DFT results

| Formula | Symmetry | System | Theory | Result |
|---|---|---|---|---|
| NaCl (common salt) | Fm-3m, no. 225 | cleavage on the (211) plane, cleaved between atomic layers 1.14 Å apart, each surface terminated by both Na and Cl | r2SCAN | rigid separation energy (at a rigid opening of 1.05 Å) 0.511 J/m²; rigid separation energy (at a rigid opening of 1.4 Å) 0.715 J/m²; rigid separation energy (at a rigid opening of 1.9 Å) 0.955 J/m²; rigid separation energy (at a rigid opening of 2.6 Å) 1.188 J/m²; rigid separation energy (at a rigid opening of 3.6 Å) 1.369 J/m²; rigid separation energy (rigidly separated, far apart) 1.536 J/m² |
| Co | P63/mmc | cleavage through a sheet of Sb on Co sites in the (0001) plane, 4.78 Sb per nm² or 1 per 4 primitive cells of the plane, neutral cell, cut between atomic planes 1.98 Å apart | PBEsol | rigid separation energy (at a rigid opening of 0.25 Å) 0.355 J/m²; rigid separation energy (at a rigid opening of 0.45 Å) 0.900 J/m²; rigid separation energy (at a rigid opening of 0.49 Å) 1.018 J/m²; rigid separation energy (at a rigid opening of 0.65 Å) 1.483 J/m²; rigid separation energy (at a rigid opening of 0.9 Å) 2.138 J/m²; rigid separation energy (at a rigid opening of 1.4 Å) 3.062 J/m² |